Computed values

[RPBE//ωB97M-V] the gas-phase reaction SiClI3 → SiClI + I2 (remark: the same calculation in ωB97M-V missed its lab check on main-group barriers): enthalpy of activation at 298 K for a single step = 249.1 kJ/mol
[r2SCAN meta-GGA] NiHg4 in Im-3m, r2SCAN structure: ⟨vF⟩ = 7.00 ×10⁵ m/s
[LDA + Kubo-Greenwood on PBEsol geometries] WSi2 in I4/mmm, randomly placed P atoms on Si sites, 3.2 per 100 lattice sites, or 5% of the Si sites, atoms at rest, averaged over directions (remark: not checked against measurements; over 15% unsure, as the sampled cells differ; the extrapolation to zero broadening is over 20% unsure; the host has few or slow carriers, so it may be off severalfold): residual (zero-temperature) resistivity = 12.2 μΩ-cm, residual resistivity per unit defect concentration = 3.8 μΩ cm per % of sites
[DFT (PBEsol)] wurtzite Al0.75Sc0.25N with La on 16.7% of the cation sites, (0001) film at -1% biaxial strain, one quasi-random Al28Sc12La8N48 cell (remark: not checked against measurements): ε⊥^S (static, E ⊥ c) = 13.48, ε33^S (static) = 16.57
[ωB97X-D3(BJ)] gaseous BF2Cl⁺, doublet, cation of: chlorodifluoroborane: ZPE = 0.278 eV
[r2SCAN-D4//ωB97X-D3(BJ)] complexed product pair [SiCl₃(CH₂CHCH₃)···Si(OH)(OSiH₃)₃] from the reaction of SiCl₃(CH₂CH₂CH₃) with Si(O)(OSiH₃)₃ in the gas phase, doublet; second reactant: a molecular model of a non-bridging oxygen, which is an Si-O radical; surface modeled: silica (remark: not checked against measurements): H(298 K) − ΣH(free reactants, 298 K) = -136.4 kJ/mol
[HISS] diamond cubic Si in Fd3̄m, interstitial hafnium, net magnetization 3 μB (q = +1), 2 μB (q = 0) (remark: the spin is unsure; such barriers missed their lab check, and real ones can be far lower): activation barrier for capture of an electron at charge +1, Marcus model = 0.16 eV
[r2SCAN+rVV10] bare amorphous Al2O3, surface Al atom (bonded to 5 O; 2.4 Å below the adsorbate-free surface's top heavy atom) beside intact adsorbed HfCl4, coverage 0.90 per nm² (remark: one small patch, and a learned potential made the glass; at best metastable, as a reacted form is lower): minimum bond distance r_min(Al–O) = 1.80 Å, length of the longest aluminum–oxygen bond = 2.02 Å
[rev-vdW-DF2] cyclic C(CH₃)(SiH)CHCHCHCH adsorbed on the Si-terminated HfSi(210) surface (lattice parameters b < c < a): Si–H bond length in the adsorbate = 1.62 Å
[r2SCAN+rVV10 on rev-vdW-DF2 geometries] bare TiN(100) surface, ordered monolayer of the phosphonic acid C12H11O3P (R-PO(OH)2 → RPO3H* + ½ H2, R = biphenyl-4-yl), coverage 3.2 molecules nm⁻², 2 per surface cell (remark: this kind of calculation missed its lab check; such changes were mostly too negative): work function shift relative to the uncoated surface = -0.24 eV
[ωB97M-V//r2SCAN+rVV10] OH-terminated amorphous SiO₂ (4.1 OH nm⁻²), Mo(CO)6 adsorbed on a full inhibitor layer of benzotriazole (bound by benzotriazole + OH* → C6H4N3* + H2O; 2.1 per nm²), 1.45 nm² surface unit cell (remark: not checked against measurements; one patch of a glass that a learned potential made; the slab has a lower form): molecular adsorption energy (negative if bound) = -0.78 eV
[r2SCAN meta-GGA] Ga₂O₃ in the amorphous phase, O atom (neighbours Ga at 1.84 Å (which has 4 O), Ga at 1.85 Å (4 O), Ga at 2.09 Å (4 O); 2.84 Å from the defect) at an O vacancy holding one H (charge 0; as H on metal; the missing O was bonded to 3 Ga; nearest metals Ga at 1.8 Å, Ga at 1.8 Å, Ga at 2.5 Å, Ga at 3.1 Å and Ga at 3.4 Å) (remark: a learned potential made the glass; this form is never the stable one in HSE06): s-orbital spin population in the atom's PAW sphere = 0.010 electrons, p-orbital spin population in the atom's PAW sphere = 0.053 electrons
[LAK ΔSCF on r2SCAN geometries] amorphous oxide with a metal composition of In:Ga:Zn = 2:2:1, O atom (of a hydroxyl; neighbours Zn at 1.99 Å (which has 4 O), Ga at 2.05 Å (5 O), In at 2.24 Å (4 O); H at 0.977 Å; 0.98 Å from the defect) at interstitial H (charge -1; as a hydroxyl; nearest metals Ga at 2.3 Å, In at 2.4 Å, In at 2.4 Å, Zn at 2.5 Å and Ga at 2.5 Å) (remark: a learned potential made the glass; it may ionize in a larger cell; metals trap two of the electrons, and in HSE06 such forms are almost never as stable as charge +1; without the cell's charged background, about 0.2 eV higher per unit of positive charge): O 1s core-level binding energy shift relative to the O average in the defect-free film = 1.08 eV
[r2SCAN+rVV10] 12-cation-layer free-standing (110) slab of NaCl-type GaN (Fm-3m), zero adsorbate coverage (remark: not checked against measurements; it may have no barrier to the lower form; only metastable): abs. IP polar displacement, cations vs. anions, film center = 0.050 Å, magnitude of the out-of-plane cation off-centering relative to the anions at the slab center = 0.000 Å
[LAK] AlLu₂Si₂ in Immm, r²SCAN geometry, a < b < c setting: ⟨vF⟩ = 6.42 ×10⁵ m/s
[ωB97M-V/C-PCM//B3LYP-D4] Si-H scission by HF (aq., SiH(GeH₃)₂-H cluster for SiGe), 3 extra explicit H2O, [etchant] = 1 M, direct, adduct-free alternative to the lowest pathway found (remark: this method missed its lab check): ΔG‡ at 25 °C (maximum rise in G from the reactants or any prior minimum) = 98.6 kJ/mol
[r2SCAN + T-matrix and Boltzmann transport] zinc-blende AsGa in F4̄3m, V_As, +3 charge state, 1 × 10²⁰ defects per cm³, at 300 K within the relaxation time approximation, excluding scattering by free carriers (remark: this method missed its lab check on dopants that give free carriers; the defect's scattering is probably a little low; a lower structure may have been missed; this charge state may not be the stable one): phonon frequency at 50% thermal conductivity accumulation = 1.3 THz, phonon mean free path ℓ at which the normalised accumulated κ is 50% = 130 nm
[LAK on r2SCAN geometries] amorphous In-Ga-Zn oxide (In:Ga:Zn = 1:2:1), In atom (neighbours O at 2.09, 2.11, 2.16, 2.18 and 2.27 Å; nearest metal Ga at 2.97 Å; 3.97 Å from the defect) at an O vacancy holding one H (charge 0; as H on metal; the missing O was bonded to 1 In, 1 Ga and 1 Zn; nearest metals In at 2.0 Å, Zn at 2.1 Å, Ga at 2.5 Å, Ga at 3.2 Å and Zn at 3.5 Å) (remark: a learned potential made the glass; this form is never the stable one in HSE06): s-orbital spin population in the atom's PAW sphere = -0.002 electrons, p-orbital spin population in the atom's PAW sphere = -0.002 electrons, d-projected spin population within the atomic PAW sphere = 0.000 electrons
[RPBE//r2SCAN+rVV10] Pt(110) surface carrying 6.9 adsorbed chlorine atoms per nm², with no termination before adsorption, reaction 1/2 Cl2(g) → Cl(surface), surface unit cell of 0.87 nm² (remark: r2SCAN+rVV10 missed its lab check; its electronic state is in doubt; r2SCAN+rVV10's magnetism here may be an artefact): mean energy change of the reaction on going from zero to this coverage = -1.31 eV, incremental reaction energy, averaged from 4.6 per nm² up to this coverage = -0.80 eV
[PBEsol on r2SCAN+rVV10 geometries] freestanding (1̄11)-oriented monoclinic Hf₀.₅Zr₀.₅O₂ (P21/c) thin film with a thickness of 5 cation layers, Hf/Zr alternating plane by plane, εxx = εyy = -3%, unpassivated (remark: not checked against measurements): surface energy per unit area (mean of both faces, relative to the equally strained crystal) = 1.01 J/m^2, energy relative to the unstrained bulk monoclinic (P21/c) phase = 341.9 meV per cation, energy of the equally strained parent crystal relative to the unstrained bulk monoclinic (P21/c) phase = 80.7 meV per cation, absolute vacuum-level difference between the two surfaces = 0.07 eV
[r2SCAN meta-GGA] Au in Fm-3m, Fe on Au's site at the coherent twin boundary on (111) (remark: an electronic state is unsure): magnetic moment of the iron atom on the lattice site closest to the fault = 3.29 μ_B, m_Fe away from the fault (bulk-like site) = 3.28 μ_B
[harmonic transition-state theory on RPBE//rev-vdW-DF2] elementary step WO(C₂H₅)Cl₃* + * → WO(C₂H₄)Cl₃* + H* on W(110) (remark: a bond is so stretched that an adsorbate may be little more than its pieces): base-10 logarithm of the per-site reverse rate constant in s⁻¹ at 300 °C and unit coverages = -0.4
[rev-vdW-DF2] cyclopentadiene adsorbed on Al/Ni-terminated NiAl(110): ΔE_ZPE,ads = 0.01 eV, net charge of the adsorbed species by Bader analysis = -0.63 e, adsorbate-induced work function change, one adsorbate per 0.94 nm² = -0.93 eV, highest harmonic vibrational frequency of the adsorbate = 3074 cm-1
[ωB97M-V/SMD//B3LYP-D4] the aqueous oxidation of the Ge-H bond of GeH(SiH3)(OH)-H (a cluster model of SiGe) by peracetic acid, 3 further explicit waters, etchant at 1 mol/L, one-step oxidation (remark: this method missed its lab check; B3LYP-D4 and ωB97M-V disagree, so the saddle may be misplaced; probably too high, as this functional overestimates saddles with a long O-O bond; ωB97M-V's barriers for Ge and SiGe are far above those from measured etch rates): ΔG‡ at 25 °C (maximum rise in G from the reactants or any prior minimum) = 124.1 kJ/mol, decadic logarithm of the Eyring–Polanyi rate per bond in s⁻¹ at 25 °C with etchant at 1 mol dm⁻³ = -8.9, log10 of the dilute-limit bimolecular TST rate constant per bond in M⁻¹ s⁻¹ at 25 °C = -8.9